{"compound": "DyRb3Sc2Se6", "space_group": "C2/m", "method": "r2SCAN+rVV10", "scandium electric field gradient (V_zz) [×10²¹ V/m²]": 0.25, "asymmetry parameter of the electric field gradient at Sc": 0.23, "magnitude of the Sc quadrupole coupling constant [MHz]": 1.32, "highest NQR transition frequency for Sc [MHz]": 0.280}
{"compound": "As4Mg3Pd7", "space_group": "C2/m", "method": "r2SCAN", "cell volume per atom [Å3/atom]": 17}
{"compound": "In5Te", "space_group": "Cm", "method": "r2SCAN", "ρλ along the worst axis [×10⁻¹⁶ Ω m²]": 25.1}
{"compound": "ordered Ta0.75Nb0.25C", "space_group": "Cmmm", "method": "r2SCAN", "λ at the reflectance dip [nm]": 420, "dip reflectance [%]": 29}
{"compound": "In5NdRh", "space_group": "P4/mmm", "method": "r2SCAN", "Nd 5d PDOS at E_F (states/eV/Nd atom)": 0.38, "Rh 4d PDOS at E_F (states/eV/Rh atom)": 0.29, "In 5s PDOS at E_F (states/eV/In atom)": 0.040, "In 5p PDOS at E_F (states/eV/In atom)": 0.18}
{"compound": "Y5CoIn2", "space_group": "Pbam", "method": "r2SCAN", "formation energy from the elements [eV atom⁻¹]": -0.4}
{"compound": "Ag2Mg3Sr3", "space_group": "Pnma", "method": "r2SCAN", "cell volume per atom [Å3/atom]": 31}
{"compound": "CoAt2", "space_group": "I-42d", "method": "HSE06", "calculated E_g (direct) [eV]": 2.91, "calculated band gap with SOC [eV]": 2.35}
{"compound": "LaP4ScY2", "space_group": "P2/m", "method": "r2SCAN", "stiffness matrix element C46 [GPa]": 16.1}
{"compound": "Br6RuTl3", "space_group": "P2_1/c", "method": "r2SCAN+rVV10", "magnetic moment on the ruthenium atom [Bohr magnetons]": 0.75}
{"compound": "Al9Ir2Y", "space_group": "I4_1/amd", "method": "r2SCAN", "mean net atomic charge of Y from Bader analysis [e]": 1.61, "mean net atomic charge of Ir from Bader analysis [e]": -5.59, "mean net atomic charge of Al from Bader analysis [e]": 1.06}
{"compound": "InPd4Zn2Zr", "space_group": "P4/mmm", "method": "r2SCAN", "mean imaginary part of the interband dielectric function from 800 to 2500 nm": 24}
{"compound": "Cr2MnRb2Se6", "space_group": "C2/m", "method": "r2SCAN+rVV10 shifted to the HSE06 gap", "refractive index at 589 nm normal to the ab plane": 2.83, "RI at 589 nm (along a)": 3.23, "RI at 589 nm (along b)": 3.27}
{"compound": "Br2Lu2O5Sr3", "space_group": "I4/mmm", "method": "r2SCAN", "hole effective mass in the ab plane [m₀]": 1.2}
{"compound": "MgPd8Sn2", "space_group": "Immm", "method": "r2SCAN", "spectral reflectance R(λ) at 450 nm [%]": 58, "spectral reflectance R(λ) at 550 nm [%]": 61, "spectral reflectance R(λ) at 633 nm [%]": 61, "spectral reflectance R(λ) at 650 nm [%]": 61}
{"compound": "K3Ce2NpN6", "space_group": "C2/m", "method": "HSE06", "calculated E_g (direct) [eV]": 2.41, "calculated band gap with SOC [eV]": 2.21, "calculated direct gap E_g,dir with spin-orbit coupling included [eV]": 2.23}